With PBEsol, we obtain for Ta4Au (Fmmm) an elastic-constant Debye temperature TD of 223.8 K. With HSE12s+SOC, we obtain for Y3Sb2Se (P-3m1) (remark: doubtful: the k-mesh, or the interpolation on it, may be too coarse) an electronic DOS in a window of about ±0.2 eV centered on the Fermi energy of 0.279 states/eV per atom. Calculations on TiHfTaSe6 (P3m1) with LDA yield an electronic DOS in a window of about ±0.2 eV centered on the Fermi energy of 0.388 states/eV per atom. With r²SCAN, we obtain for AlSn3C3N (Pm) an atomic volume of 14.7 A^3/atom. Calculations on Rb2CuAuO4 (Amm2) with PBEsol (remark: doubtful) yield a hole eff. mass (directional harmonic avg.) of 2.082 mₑ. Calculations on ScCd2 (P6/mmm) with HSE06 yield a C13 of 37.88 GPa, a C33 of 96.05 GPa, a C44 of 32.38 GPa, a Hill-averaged Poisson ratio of 0.261, a vL (polycrystal) of 4.140 km s⁻¹ and a shear sound speed (polycrystalline) of 2.356 km s⁻¹. Calculations on SbNS2F6 (C2/m) (P = 2 GPa) with HSE06+D3(BJ) yield a computed smallest valence-to-conduction band gap at the same k-point of 3.399 eV. With r²SCAN, we obtain for MgCd (P4/mmm) a ρλ along the c-axis of 8.146 10⁻¹⁶ Ω m². With SCAN, we obtain for InGaAlSb3 (Cm) a computed electronic band gap of 0.28 eV. Calculations on TiTa2Ir (P42/mmc) with HSE06 (remark: doubtful: it includes the strain energy of another functional's geometry) yield an enthalpy of formation of -0.63 eV/atom. With PET-OMAD-S (machine-learned potential), we obtain for BeZnCdS2Se (P21) a shear sound speed (polycrystalline) of 2.618 km s⁻¹ and an elastic-constant Debye temperature TD of 322.3 K. Calculations on ScAu4 (I4/m) (+2.4% uniaxial strain along [110], other dimensions held) with PET-OMat-S (machine-learned potential) yield a strain energy of 5.195 meV/atom and a uniaxial stress σ (positive in tension) of 3.688 GPa. With r²SCAN, we obtain for NaLuTe2 (P-3m1) a directionally averaged lattice thermal conductivity κL at 300 K of 2.292 W/mK, a lattice contribution to the thermal conductivity normal to the c axis at 300 K of 2.836 W/mK, a phonon thermal conductivity along the c-axis at 300 K of 1.204 W/mK and a Tr(κL)/3 at 300 K with zero isotopic mass variance of 2.314 W/mK. With sX-LDA, we obtain for InSnBi (F-43m) a computed electronic band gap of 0.00 eV. Calculations on WRu3Al2 (P4/mmm) with r²SCAN yield a frequency of the lowest Γ-point optical mode (negative values denote imaginary frequencies) of 108.6 cm^-1. With HSE06, we obtain for Hf2Ge (I4/mcm) (sheared by +3% between the [001] and [110] axes) (remark: without LO-TO splitting) a highest Γ-point phonon frequency of 252 cm^-1.